Computed values

Compound & Symmetry & Case & Theory & Remark & net magnetization [μ_B/atom] \\
\hline
MnCo3Pd2Ni2 & P-4m2 & - & HSE06 & - & 1.48 \\
cubic europium polonide & Fm-3m, No. 225 & - & PBEsol & - & 3.49 \\
Fe5Co3 & I4/mmm & - & r2SCAN & - & 2.38 \\
Fe2AsTe & P63/mmc & - & PBEsol+SOC & - & 0.51 \\
tetragonal LuVNO & P4/mmm, No. 123 & - & mTASK & - & 0.00 \\
tetragonal UFe4Si4 & I4/m, No. 87 & (001) biaxial strain, ε∥ = +3.6%, ε⊥ = 0 & PBEsol & not the ground state & 0.28 \\
tetragonal dibarium ferrite & P4/mmm, No. 123 & ↑↑↓↓ spin order & PBEsol & - & 0.00 \\
hexagonal FeCoSi & P6_3/mmc, No. 194 & fixed FeCoGa cell & PBEsol & - & 0.81 \\